ZrC (Fm-3m), solute Co atoms, rich limits from the elemental reference phases or the onset of spontaneous vacancy formation, neglecting secondary compound phases by PBEsol on r2SCAN geometries (remark: the same calculation in r2SCAN missed its lab check) -> equilibrium activation energy of diffusion by C vacancies, from its most stable site (Zr-rich) 1.53 eV, equilibrium activation energy of diffusion by C vacancies, from its most stable site (C-rich) 3.14 eV